Calculated properties

Ir (Fm-3m, No. 225), Al_Ir + H_i defect complex, 108-atom host supercell; r²SCAN (remark: not checked against measurements); binding energy (most stable structure identified, positive for attraction and negative for repulsion) 0.064 eV
Al (Fm-3m, No. 225), F_Al–H_i pair (with F off-center), separated by 2.66 Å, 1 host atom adjacent to both, 3 Al around F, 4 Al around H, 108-site supercell; RPBE on rescaled r2SCAN geometries (remark: not checked against measurements; takes r2SCAN's k-mesh correction, which is too large for this functional; may include binding to the vacancy beside F; the interaction reaches far, so further shells and periodic images may matter); binding energy of the complex (positive if association is favoured) 0.021 eV
Bi adatom on free-standing single-layer hexagonal BN with a four-atom vacancy (one N plus its three nearest neighbours) and 6 O-substituted rim atoms; r2SCAN+rVV10 (remark: this method missed its lab check); depth of the deepest binding site below the free-atom energy (positive if bound) 0.24 eV; saddle-point energy for permeation relative to the free atom 2.34 eV; energy relative to bulk Bi at its deepest site 2.31 eV; energy change on moving one Bi atom from the bulk to the transition state for crossing the sheet 4.89 eV; energy relative to an adatom on the pristine sheet at its deepest site -0.06 eV; saddle-point energy for permeation through the sheet, relative to an adatom on the pristine sheet 2.52 eV
one Pt atom on free-standing graphene with a six-atom hole (one ring) whose 6 rim atoms are replaced by N; r2SCAN+rVV10 (remark: this method missed its lab check); depth of the deepest binding site below the free-atom energy (positive if bound) 4.19 eV; energy relative to bulk Pt at its deepest site 1.92 eV; energy relative to an adatom on the pristine sheet at its deepest site -2.44 eV
one tungsten atom on an unsupported, defect-free hexagonal bilayer of SiO₂; r2SCAN+rVV10 (remark: this method missed its lab check; a lower site may be missing); depth of the deepest binding site below the free-atom energy (positive if bound) 0.77 eV; energy relative to bulk W at its deepest site 7.58 eV
one Ti atom on free-standing monolayer 1H-MoS2 with O in place of one S of the upper face; rev-vdW-DF2 on r2SCAN+rVV10 geometries (remark: the same calculation in r2SCAN+rVV10 missed its lab check; a lower state that displaces an atom of the sheet isn't counted); depth of the deepest binding site below the free-atom energy (positive if bound) 3.78 eV; energy relative to an adatom on the pristine sheet at its deepest site -1.06 eV
single Au adatom on a defect-free, free-standing h-BN monolayer; RPBE on r2SCAN+rVV10 geometries (remark: the same calculation in r2SCAN+rVV10 missed its lab check); depth of the deepest binding site below the free-atom energy (positive if bound) -0.19 eV; saddle-point energy for permeation relative to the free atom 7.87 eV
single Rh atom on freestanding 1T-ZrS₂ monolayer with one S vacancy in the top S layer; rev-vdW-DF2 on r2SCAN+rVV10 geometries (remark: the same calculation in r2SCAN+rVV10 missed its lab check); depth of the deepest binding site below the free-atom energy (positive if bound) 5.91 eV; saddle-point energy for permeation relative to the free atom -4.18 eV; energy relative to an adatom on the pristine sheet at its deepest site -0.96 eV; saddle-point energy for permeation through the sheet, relative to an adatom on the pristine sheet 0.77 eV
one Sc atom on a free-standing pristine MoSe₂ monolayer with the trigonal prismatic 1H structure; HSE06+rVV10 on r2SCAN+rVV10 geometries (remark: the same calculation in r2SCAN+rVV10 missed its lab check; a lower state that displaces an atom of the sheet isn't counted); depth of the deepest binding site below the free-atom energy (positive if bound) 1.61 eV
Mg single atom + V_Se(top) + V_Se(bottom), same column, in free-standing 1H-WSe₂ monolayer; r2SCAN+rVV10 (remark: this method missed its lab check); depth of the deepest binding site below the free-atom energy (positive if bound) 1.07 eV; saddle-point energy for permeation relative to the free atom 1.56 eV; energy relative to bulk Mg at its deepest site 0.75 eV; energy change on moving one Mg atom from the bulk to the transition state for crossing the sheet 3.38 eV; energy relative to an adatom on the pristine sheet at its deepest site -0.80 eV; saddle-point energy for permeation through the sheet, relative to an adatom on the pristine sheet 1.83 eV
one Re atom on free-standing graphene with a Stone-Wales defect; RPBE on r2SCAN+rVV10 geometries (remark: the same calculation in r2SCAN+rVV10 missed its lab check; a second code binds it more weakly); depth of the deepest binding site below the free-atom energy (positive if bound) 2.12 eV; saddle-point energy for permeation relative to the free atom 1.09 eV
one Au atom on free-standing single-layer 1T-PtSe₂ with one Pt atom removed; r2SCAN+rVV10 (remark: this method missed its lab check; a much deeper state that heals the lattice may be missing; a lower state that displaces an atom of the sheet isn't counted); depth of the deepest binding site below the free-atom energy (positive if bound) 3.25 eV; energy relative to bulk Au at its deepest site 0.57 eV; energy relative to an adatom on the pristine sheet at its deepest site -1.71 eV
lone Sb atom on free-standing graphene with a 4-vacancy cluster comprising one C site and its three adjacent sites; RPBE on r2SCAN+rVV10 geometries (remark: the same calculation in r2SCAN+rVV10 missed its lab check); depth of the deepest binding site below the free-atom energy (positive if bound) 1.26 eV; saddle-point energy for permeation relative to the free atom 1.10 eV; energy relative to an adatom on the pristine sheet at its deepest site -1.35 eV; saddle-point energy for permeation through the sheet, relative to an adatom on the pristine sheet 1.02 eV
Cu (Fm-3m, No. 225), pair of substitutional ruthenium atoms on the Cu sublattice, 108-atom host supercell; PBEsol on rescaled r2SCAN geometries (remark: the same calculation in r2SCAN missed its lab check on indium's pairs in Cu and Ag; the interaction reaches far, so further shells and periodic images may matter); binding energy (most stable structure identified, positive for attraction and negative for repulsion) 0.318 eV
free-standing h-BN monolayer with one B vacancy, the 3 atoms bordering it swapped for O, plus one Ru adatom; rev-vdW-DF2 on r2SCAN+rVV10 geometries (remark: the same calculation in r2SCAN+rVV10 missed its lab check); depth of the deepest binding site below the free-atom energy (positive if bound) 0.92 eV; saddle-point energy for permeation relative to the free atom 0.96 eV; energy relative to an adatom on the pristine sheet at its deepest site 0.23 eV; saddle-point energy for permeation through the sheet, relative to an adatom on the pristine sheet 2.11 eV
one Hf atom on a free-standing octahedral (1T) PtSe₂ monolayer missing one Se atom from the upper face and a nearest Se atom from the lower face; r2SCAN+rVV10 (remark: this method missed its lab check; a lower state that displaces an atom of the sheet isn't counted); depth of the deepest binding site below the free-atom energy (positive if bound) 8.53 eV; energy relative to bulk Hf at its deepest site -1.85 eV
isolated Fe atom on substrate-free single-layer h-BN with a 21.8° misorientation tilt boundary of pentagons and heptagons having homonuclear N-N bonds; r2SCAN+rVV10 (remark: this method missed its lab check); depth of the deepest binding site below the free-atom energy (positive if bound) 1.62 eV; saddle-point energy for permeation relative to the free atom 0.28 eV; energy relative to bulk Fe at its deepest site 3.26 eV; energy change on moving one Fe atom from the bulk to the transition state for crossing the sheet 5.17 eV; energy relative to an adatom on the pristine sheet at its deepest site -1.23 eV; saddle-point energy for permeation through the sheet, relative to an adatom on the pristine sheet 0.68 eV
Ir adatom on free-standing 1L 1H-MoTe₂ with one V_Mo point defect; HSE06+rVV10 on r2SCAN+rVV10 geometries (remark: the same calculation in r2SCAN+rVV10 missed its lab check); depth of the deepest binding site below the free-atom energy (positive if bound) 10.08 eV; saddle-point energy for permeation relative to the free atom -4.81 eV; energy relative to an adatom on the pristine sheet at its deepest site -6.71 eV; saddle-point energy for permeation through the sheet, relative to an adatom on the pristine sheet -1.44 eV
one Li atom on free-standing monolayer 1H-MoS2 with O in place of one S of the upper face; r2SCAN+rVV10 (remark: this method missed its lab check); depth of the deepest binding site below the free-atom energy (positive if bound) 2.34 eV; saddle-point energy for permeation relative to the free atom 2.65 eV; energy relative to bulk Li at its deepest site -0.72 eV; energy change on moving one Li atom from the bulk to the transition state for crossing the sheet 4.27 eV; energy relative to an adatom on the pristine sheet at its deepest site -0.44 eV; saddle-point energy for permeation through the sheet, relative to an adatom on the pristine sheet 4.55 eV
single Zn atom on freestanding 1T-SnS₂ monolayer with one S vacancy in the top S layer; rev-vdW-DF2 on r2SCAN+rVV10 geometries (remark: the same calculation in r2SCAN+rVV10 missed its lab check; a lower state that displaces an atom of the sheet isn't counted); depth of the deepest binding site below the free-atom energy (positive if bound) 1.69 eV; energy relative to an adatom on the pristine sheet at its deepest site -0.81 eV
one Mo atom on free-standing monolayer 1H-MoSe2 with a vacancy of one Mo and three of its Se neighbours (cut from the upper face); rev-vdW-DF2 on r2SCAN+rVV10 geometries (remark: the same calculation in r2SCAN+rVV10 missed its lab check); depth of the deepest binding site below the free-atom energy (positive if bound) 7.13 eV; energy relative to an adatom on the pristine sheet at its deepest site -6.02 eV
isolated Sn atom on a suspended pristine GaS monolayer; RPBE on r2SCAN+rVV10 geometries (remark: the same calculation in r2SCAN+rVV10 missed its lab check); depth of the deepest binding site below the free-atom energy (positive if bound) 0.36 eV; saddle-point energy for permeation relative to the free atom 1.30 eV
one Cd atom on defect-free freestanding single-layer 1T-ZrS₂; HSE06+rVV10 on r2SCAN+rVV10 geometries (remark: the same calculation in r2SCAN+rVV10 missed its lab check; may not be converged); depth of the deepest binding site below the free-atom energy (positive if bound) 0.22 eV; saddle-point energy for permeation relative to the free atom 3.81 eV
single Ta atom on suspended single-layer 1H-TaS₂ with one V_S in the top face; r2SCAN+rVV10 on rev-vdW-DF2 geometries (remark: this method missed its lab check; noisy, as this method makes the sheet falsely magnetic); depth of the deepest binding site below the free-atom energy (positive if bound) 6.63 eV; saddle-point energy for permeation relative to the free atom -4.56 eV; energy relative to an adatom on the pristine sheet at its deepest site 0.32 eV; saddle-point energy for permeation through the sheet, relative to an adatom on the pristine sheet 2.39 eV
one Rh atom on a free-standing octahedral (1T) HfS₂ monolayer missing one S atom from the upper face and a nearest S atom from the lower face; rev-vdW-DF2 on r2SCAN+rVV10 geometries (remark: the same calculation in r2SCAN+rVV10 missed its lab check); depth of the deepest binding site below the free-atom energy (positive if bound) 6.88 eV; saddle-point energy for permeation relative to the free atom -5.39 eV; energy relative to an adatom on the pristine sheet at its deepest site -2.24 eV; saddle-point energy for permeation through the sheet, relative to an adatom on the pristine sheet -0.75 eV
Ni single atom + V_S(top) + V_S(bottom), same column, in free-standing 1H-MoS₂ monolayer; r2SCAN+rVV10 (remark: this method missed its lab check); depth of the deepest binding site below the free-atom energy (positive if bound) 3.95 eV; energy relative to bulk Ni at its deepest site 0.90 eV; energy relative to an adatom on the pristine sheet at its deepest site -0.67 eV
Rh atom adsorbed on free-standing graphene containing a divacancy with 4 O-for-C substitutions around its edge; HSE06+rVV10 on r2SCAN+rVV10 geometries (remark: the same calculation in r2SCAN+rVV10 missed its lab check); depth of the deepest binding site below the free-atom energy (positive if bound) 1.69 eV; saddle-point energy for permeation relative to the free atom 0.30 eV; energy relative to an adatom on the pristine sheet at its deepest site -0.42 eV; saddle-point energy for permeation through the sheet, relative to an adatom on the pristine sheet 1.57 eV
one W atom on free-standing graphene with a divacancy; HSE06+rVV10 on r2SCAN+rVV10 geometries (remark: the same calculation in r2SCAN+rVV10 missed its lab check); depth of the deepest binding site below the free-atom energy (positive if bound) 8.57 eV; saddle-point energy for permeation relative to the free atom -7.20 eV; energy relative to an adatom on the pristine sheet at its deepest site -8.02 eV; saddle-point energy for permeation through the sheet, relative to an adatom on the pristine sheet -6.65 eV
one Mo atom on free-standing monolayer 1H-MoS2 with two S vacancies, one in each face and as close as they can be, at 6% biaxial tension; r2SCAN+rVV10 (remark: this method missed its lab check); depth of the deepest binding site below the free-atom energy (positive if bound) 5.33 eV; saddle-point energy for permeation relative to the free atom -4.16 eV; energy relative to bulk Mo at its deepest site 0.66 eV; energy change on moving one Mo atom from the bulk to the transition state for crossing the sheet 1.83 eV; energy relative to an adatom on the pristine sheet at its deepest site -3.27 eV; saddle-point energy for permeation through the sheet, relative to an adatom on the pristine sheet -2.11 eV
Ga adatom on free-standing 1L 1H-MoS₂ with one top-face S atom exchanged for O; r2SCAN+rVV10 (remark: this method missed its lab check); depth of the deepest binding site below the free-atom energy (positive if bound) 1.88 eV; saddle-point energy for permeation relative to the free atom 3.44 eV; energy relative to bulk Ga at its deepest site 1.15 eV; energy change on moving one Ga atom from the bulk to the transition state for crossing the sheet 6.47 eV; energy relative to an adatom on the pristine sheet at its deepest site -0.46 eV; saddle-point energy for permeation through the sheet, relative to an adatom on the pristine sheet 4.85 eV
single Pd atom on free-standing graphene with a single C vacancy (biaxial tension, 4%); rev-vdW-DF2 on r2SCAN+rVV10 geometries (remark: the same calculation in r2SCAN+rVV10 missed its lab check); depth of the deepest binding site below the free-atom energy (positive if bound) 6.38 eV; energy relative to an adatom on the pristine sheet at its deepest site -4.83 eV
one Sr atom on a free-standing pristine WS₂ monolayer with the trigonal prismatic 1H structure; RPBE on r2SCAN+rVV10 geometries (remark: the same calculation in r2SCAN+rVV10 missed its lab check); depth of the deepest binding site below the free-atom energy (positive if bound) 0.23 eV; saddle-point energy for permeation relative to the free atom 7.23 eV